| formula | case | theory | remark | result |
|---|---|---|---|---|
| Pd in place of one Ta atom 0.8 Å below the Si-terminated TaSi2(10-12) surface | - | rev-vdW-DF2 | - | Pd z-coordinate relative to the top atoms of the clean slab (positive towards vacuum) -1.00 Å; Pd offset from the lattice site 0.23 Å; nearest Pd–Si separation 2.44 Å; nearest Pd–Ta separation 3.03 Å; Bader charge on Pd -0.69 e; max. host atom displacement 0.09 Å |
| Pd in place of one Ti atom 2.2 Å below the TiN(100) surface | - | rev-vdW-DF2 | run without spin, though it may be magnetic | Pd z-coordinate relative to the top atoms of the clean slab (positive towards vacuum) -1.58 Å; Pd offset from the lattice site 0.62 Å; nearest Pd–N separation 2.06 Å; nearest Pd–Ti separation 2.59 Å; Bader charge on Pd 0.17 e; max. host atom displacement 0.48 Å |
| one Pd atom filling a single Ti vacancy 3.1 Å beneath the Si/Ti-terminated (210) facet of TiSi | axes b < c < a | rev-vdW-DF2 | - | Pd z-coordinate relative to the top atoms of the clean slab (positive towards vacuum) -2.94 Å; Pd offset from the lattice site 0.23 Å; nearest Pd–Si separation 2.52 Å; nearest Pd–Ti separation 2.89 Å; Bader charge on Pd -0.58 e; max. host atom displacement 0.16 Å |
| single Pd-for-Ti substitution in the uppermost atomic plane of Ti(0001) | - | rev-vdW-DF2 | magnetic, but relaxed without spin | Pd z-coordinate relative to the top atoms of the clean slab (positive towards vacuum) -0.04 Å; Pd offset from the lattice site 0.05 Å; nearest Pd–Ti separation 2.72 Å; Bader charge on Pd -1.58 e; max. host atom displacement 0.10 Å |
| Pd in place of one Ti atom 1.0 Å below the Si-terminated C49-TiSi2(021) surface | axes a < c < b | rev-vdW-DF2 | the real surface would probably be partly covered by its own adatoms | Pd z-coordinate relative to the top atoms of the clean slab (positive towards vacuum) -1.34 Å; Pd offset from the lattice site 0.39 Å; nearest Pd–Si separation 2.42 Å; Bader charge on Pd -0.72 e; max. host atom displacement 0.33 Å |